Computed values

Q: What does r2SCAN meta-GGA give for UNpZr2N4 (P2/m, No. 10)?
A: The net spin moment is 0.67 μB per atom.

Task: estimate the r2SCAN meta-GGA result for La5InGe2 (I4/mcm, No. 140).
Answer: net spin moment 0.23 μB per atom

Q: What does r2SCAN+U give for Li2CeCmMo4O16 (P-4, No. 81)?
A: The formation enthalpy is -2.48 eV atom⁻¹.

Q: What does r2SCAN meta-GGA give for BaPtF6 (R-3, No. 148)?
A: The shear modulus of elasticity is 26.5 GPa, the Young's modulus is 66.5 GPa, the Poisson ratio is 0.25, the crystal density is 6.52 g/cm³, the bulk modulus (K) is 44.4 GPa and the universal anisotropy is 0.41.

Q: What does r2SCAN+rVV10 give for Tl3Ca2TaS6 (C2/m, No. 12)?
A: The conduction-band effective mass at 14° from the normal to the (001) plane is 0.71 m_0, the me* (14° from [100]) is 1.2 m_0 and the me* along b is 1.3 m_0.

Task: estimate the r2SCAN+SOC result for C16H14ClNO3S (P1).
Answer: spin-splitting energy ΔE (VB) 0.00 meV and spin-orbit-induced spin splitting in the conduction band 0.00 meV

Q: What does r2SCAN meta-GGA give for Sr2CaRh2 (Immm, No. 71)?
A: The absorption cross section per unit volume of a small sphere in water from 400 to 700 nm is 18 μm²/μm³ and the absorption cross section per unit volume of a small sphere in water from 700 to 1350 nm is 8.0 μm²/μm³.

Q: What does r2SCAN meta-GGA give for TaRhGe (P-6m2, No. 187)?
A: The ħω_p (intraband, unscreened) is 3.07 eV, the lowest principal unscreened plasma frequency is 2.73 eV, the lowest plasmon energy ħω_pl is 22.38 eV, the solar absorptance of an opaque sample is 44 %, the visible light transmittance of a 10 nm film is 17 % and the bandwidth of hyperbolic dispersion is 0.00 eV.